DFT results

Compound & Method & Remark & Result \\
\hline
a-GeSbS (atomic ratio Ge:Sb:S = 35:15:50) & r2SCAN+rVV10 & a learned potential made the glass & harmonic heat capacity (100 K) 0.245 J/(g K); harmonic heat capacity (150 K) 0.310 J/(g K); harmonic heat capacity (200 K) 0.348 J/(g K); harmonic heat capacity (250 K) 0.369 J/(g K); harmonic heat capacity (300 K) 0.382 J/(g K); harmonic heat capacity (400 K) 0.397 J/(g K) \\
amorphous W62Si38 & r²SCAN & a learned potential made the glass & harmonic heat capacity (500 K) 0.192 J/(g K); harmonic heat capacity (600 K) 0.195 J/(g K) \\
a-SiTeS (atomic ratio Si:Te:S = 29:39:32) & r2SCAN+rVV10 & a learned potential made the glass & harmonic heat capacity (100 K) 0.204 J/(g K); harmonic heat capacity (150 K) 0.253 J/(g K); harmonic heat capacity (200 K) 0.285 J/(g K); harmonic heat capacity (250 K) 0.307 J/(g K); harmonic heat capacity (300 K) 0.321 J/(g K); harmonic heat capacity (400 K) 0.339 J/(g K) \\
a-AsSbS (atomic ratio As:Sb:S = 8:60:32) & r2SCAN+rVV10 & a learned potential made the glass & harmonic heat capacity (100 K) 0.199 J/(g K); harmonic heat capacity (150 K) 0.234 J/(g K); harmonic heat capacity (200 K) 0.251 J/(g K); harmonic heat capacity (250 K) 0.260 J/(g K); harmonic heat capacity (300 K) 0.266 J/(g K); harmonic heat capacity (400 K) 0.271 J/(g K) \\